## Mo1 Si2 in I4/mmm, substrate-free layer, 0.68 nm thick, parallel to the (110) plane, 3 atomic layers, with 5.6 Cl atoms/nm² adsorbed in an ordered layer on the top face
DFT-r2SCAN results
remark: not checked against measurements
adsorption energy per Cl atom (against ½ Cl2, negative if bound, without zero-point energy): -2.00 eV

## Cu in Fm-3m, substrate-free layer, 0.62 nm thick, parallel to the (111) plane, 3 atomic layers, with 9 Cl atoms/nm² adsorbed in an ordered layer on the top face
RPBE on rescaled r²SCAN geometries results
remark: not checked against measurements; the adsorbed atoms are so close that they probably repel and overlap
adsorption energy per Cl atom (against ½ Cl2, negative if bound, without zero-point energy): -0.56 eV

## Al1 Ru1 in Pm-3m, substrate-free layer, 1.05 nm thick, parallel to the (110) plane, 5 atomic layers, with 7.9 Cl atoms/nm² adsorbed in an ordered layer on the top face
RPBE on rescaled r²SCAN geometries results
remark: not checked against measurements; the adsorbed atoms are so close that they probably repel and overlap
adsorption energy per Cl atom (against ½ Cl2, negative if bound, without zero-point energy): -1.51 eV

## Ir in Fm-3m, free-standing 0.67 nm thick (111) film, 3 atomic layers, with 7.8 Cl atoms/nm² adsorbed in an ordered layer on the top face
DFT-r2SCAN results
remark: not checked against measurements; the adsorbed atoms are so close that they probably repel and overlap
adsorption energy per Cl atom (against ½ Cl2, negative if bound, without zero-point energy): -1.26 eV